{"formula": "GeZnSSe", "sg": "No. 25", "xc": "optB86b-vdW", "N(E) within ~0.2 eV of EF [states/eV per atom]": 0.089}
{"formula": "HfPtSi", "sg": "No. 216", "xc": "DFT-PBEsol", "min. optical phonon freq. at Γ (imag. as negative) [cm⁻¹]": 183.9}
{"formula": "Cu2NF", "sg": "No. 115", "xc": "PBE+D3(BJ)", "volume per atom [Å³ per atom]": 12}
{"formula": "SiPb", "sg": "I-4m2", "xc": "DFT-r2SCAN", "remark": "doubtful: it includes the strain energy of another functional's geometry", "heat of formation [eV per atom]": 0.6}
{"formula": "MgNiTi2O6", "sg": "No. 146", "xc": "SevenNet-l3i5+D3(BJ) (machine-learned potential)", "remark": "without LO-TO splitting", "highest optical phonon frequency at Γ [cm⁻¹]": 678}
{"formula": "W2MoO9", "sg": "No. 65", "case": "-1.6% (001) biaxial strain", "xc": "PW91", "total energy per atom referenced to zero strain [meV atom⁻¹]": 11.16, "mean biaxial stress (tension positive) [GPa]": -7.539}
{"formula": "SnReS4", "case": "2D slab", "xc": "rSCAN", "WF [eV]": 5.7}
{"formula": "ordered Ge0.375Si0.625", "sg": "No. 156", "case": "-1.5% (0001) biaxial strain, out-of-plane dimension fixed", "xc": "DFT-HSE06", "calculated band gap [eV]": 0.9}
{"formula": "zinc-blende CdSe", "sg": "F-43m", "xc": "PET-MAD-S 1.6 (machine-learned potential)", "Voigt–Reuss–Hill shear modulus [GPa]": 15.17, "E_Hill [GPa]": 41.17, "elastic stiffness c11 [GPa]": 59.84, "elastic stiffness c12 [GPa]": 42.15, "elastic stiffness c44 [GPa]": 21.76, "experiment": "CdSe (F-43m): Young's modulus 53 GPa (film, on GaSb (211)B substrate, nanoindentation); CdSe (P63mc): shear modulus 15.3 GPa"}
{"formula": "theta-tantalum(III) nitride", "case": "-2% (0001) biaxial strain", "xc": "DFT-PBEsol", "min. optical phonon freq. at Γ (imag. as negative) [cm⁻¹]": 556.0}
{"formula": "AlBP2", "sg": "No. 187", "xc": "DFT (LDA)", "heat of formation [eV per atom]": 0.5}
{"formula": "Pb2HgH6", "sg": "No. 139", "xc": "DFT-PBEsol", "volume per atom [Å³ per atom]": 12}
{"formula": "LaYAl2O6", "sg": "No. 121", "case": "+3% (100) biaxial strain, out-of-plane dimension fixed", "xc": "DFT-PBEsol", "harmonic average of the effective mass of holes over crystal directions [mₑ]": 0.964, "total energy per atom referenced to zero strain [meV atom⁻¹]": 27.70, "mean biaxial stress (tension positive) [GPa]": 13.22}
{"formula": "ordered Ba0.5Ca0.5NbO3", "sg": "No. 225", "case": "using the BaSrNb2O6 cell parameters", "xc": "MACE-MPA-0 (machine-learned potential)", "B0 [GPa]": 156}
{"formula": "Pt2Al3", "sg": "No. 164", "case": "under 16 GPa", "xc": "rVV10", "volume per atom [Å³ per atom]": 15}
{"formula": "zinc-blende SiGe", "sg": "F-43m", "case": "at 2 GPa", "xc": "GW (G₀W₀@PBE)", "calculated min. direct gap [eV]": 3.123}
{"formula": "GeSb2S4", "case": "sheet", "xc": "HSE06@PBE", "calculated band gap [eV]": 0.5}
{"formula": "LuSc4N5", "sg": "I4/m", "xc": "HSE03", "calculated band gap [eV]": 0.7}
{"formula": "Mn7FeNi8", "sg": "No. 69", "xc": "DFT-PBE", "volume per atom [Å³ per atom]": 12}
{"formula": "CrNiF4", "sg": "No. 65", "xc": "LDA+U", "remark": "not the ground state", "total magnetic moment per atom [Bohr magnetons per atom]": 1.0}
{"formula": "ordered PdGe0.5Si0.5", "sg": "No. 51", "xc": "PET-OMat-S (machine-learned potential)", "heat of formation [eV per atom]": -0.4}
{"formula": "GaSb3Te6", "case": "2D slab", "xc": "DFT-HSE06", "remark": "doubtful: the step to a band edge, which was taken from another method's bands, may not hold here", "calculated band gap [eV]": 0.3}
{"formula": "α-quartz SiO2", "sg": "P3121", "case": "-3% biaxial strain in the (0001) plane", "xc": "DFT (LDA)", "orientationally averaged electronic relative permittivity εr,∞": 2.577, "orientationally averaged refractive index in the long-wavelength limit": 1.605, "signed birefringence (nε − nω)": 0.022, "experiment": "unstrained SiO2 (quartz (amethyst), P3121): size of the birefringence 0.009 (single crystal); unstrained SiO2 (quartz, P3121): refractive index 1.544 (optical frequencies); unstrained SiO2 (α-quartz, P3121): electronic permittivity 2.4"}
{"formula": "CoNi3Cu8", "sg": "Pm-3m", "xc": "SevenNet-l3i5 (machine-learned potential)", "remark": "without LO-TO splitting", "highest optical phonon frequency at Γ [cm⁻¹]": 263}
{"formula": "GaB3N2As2", "sg": "Pmm2", "case": "on the lattice of GaB3N2P2", "xc": "rev-vdW-DF2", "avg. NN distance rNN [angstrom]": 1.606, "average distance from the As site to its first coordination shell [angstrom]": 1.909}
{"formula": "ordered W0.5Mo0.5Si2", "sg": "No. 65", "xc": "PET-OMat-S (machine-learned potential)", "heat of formation [eV per atom]": -0.4}
{"formula": "GeSiO4", "sg": "C2/m", "xc": "PBE+D3(BJ)", "remark": "doubtful: it includes the strain energy of another functional's geometry", "relative energy E_rel (reference: Pmn21 ordering) [meV atom⁻¹]": -1.193}
{"formula": "K3Cl2Br", "sg": "No. 187", "xc": "DFT-PBE", "volume per atom [Å³ per atom]": 34}
{"formula": "PbCaTi2O6", "sg": "No. 123", "xc": "GW (G₀W₀@PBE)", "calculated min. direct gap [eV]": 3.233}
{"formula": "half-Heusler YNiBi", "sg": "No. 216", "case": "+3% (001) biaxial strain", "xc": "revPBE", "total energy per atom referenced to zero strain [meV atom⁻¹]": 21.87, "mean biaxial stress (tension positive) [GPa]": 4.811}
{"formula": "ordered HfSSe0.5Te0.5", "sg": "No. 156", "xc": "DFT (LDA)", "N(E) within ~0.2 eV of EF [states/eV per atom]": 0.332}
{"formula": "Ba2ZrTiO6", "sg": "Fm-3m", "case": "+1% uniaxial strain along [110]", "xc": "DFT-PBEsol", "min. optical phonon freq. at Γ (imag. as negative) [cm⁻¹]": 100.1}